Calculated properties

With LAK with a full core hole on r²SCAN geometries, we obtain for an O atom (neighbours Ga at 1.82 Å (which has 4 O), Zn at 1.87 Å (4 O), Zn at 1.95 Å (4 O)) in a-In–Ga–Zn–O with cation ratio In:Ga:Zn = 1:4:1 (quenched sample #6, defects: none, rearranged to lower energy, broadening: 1 eV, energy calibration: measured ZnO peak) (remark: not checked against measurements; a learned potential made the glass) an absorption cross-section at the only O K-edge peak of 1.35 Mb.
Calculations on an O atom (neighbours Zn at 1.99 Å (which has 4 O), In at 2.10 Å (5 O), In at 2.15 Å (5 O)) in indium zinc oxide (amorphous, 2 In per 1 Zn) (defect-free, melt-quenched sample 1, broadened by 1 eV, energy scale aligned to the experimental peak of ZnO) with r²SCAN with a full core hole (remark: not checked against measurements; a learned potential made the glass) yield a cross section at the 1st of 4 maxima in the O K-edge NEXAFS spectrum of 0.87 Mb, an oxygen K-edge photoabsorption cross section at peak 2 of 4 of 0.76 Mb, an O K-edge NEXAFS cross section at the 3rd of 4 maxima of 0.58 Mb and a peak absorption cross section σ_peak at the oxygen K edge (4th peak out of 4) of 0.40 Mb.
With LAK with a full core hole on r²SCAN geometries, we obtain for an O atom (of a hydroxyl; neighbours Zn at 2.01 Å (which has 4 O), Ga at 2.15 Å (5 O), In at 2.30 Å (5 O); H at 0.993 Å; 0.99 Å from the defect) at interstitial H (charge +1; as a hydroxyl; nearest metals Zn at 2.5 Å, Ga at 2.6 Å, Zn at 2.6 Å, In at 2.6 Å and In at 2.8 Å) in amorphous InGaZnO4 of low density (4.75 g/cm³) (1 eV broadening, energy scale calibrated to ZnO's measured peak) (remark: not checked against measurements; a learned potential made the glass) a cross section at the 1st of 2 maxima in the O K-edge NEXAFS spectrum of 1.12 Mb and an oxygen K-edge photoabsorption cross section at peak 2 of 2 of 1.42 Mb.
Calculations on an O atom (neighbours Ga at 1.85 Å (which has 4 O), Ga at 1.91 Å (4 O), In at 2.29 Å (5 O); 1.82 Å from the defect) at an O vacancy (charge +2; the missing O was bonded to 1 In, 2 Ga and 1 Zn; nearest metals Ga at 1.9 Å, Ga at 2.2 Å, Zn at 2.3 Å, In at 2.7 Å and Ga at 3.0 Å) in a-In–Ga–Zn–O with cation ratio In:Ga:Zn = 2:3:1 (broadening = 1 eV, energy calibrated to expt. ZnO peak) with r²SCAN with a full core hole (remark: not checked against measurements; a learned potential made the glass) yield a cross section at the 1st of 4 maxima in the O K-edge NEXAFS spectrum of 1.08 Mb, an oxygen K-edge photoabsorption cross section at peak 2 of 4 of 0.82 Mb, an O K-edge NEXAFS cross section at the 3rd of 4 maxima of 0.58 Mb and a peak absorption cross section σ_peak at the oxygen K edge (4th peak out of 4) of 0.41 Mb.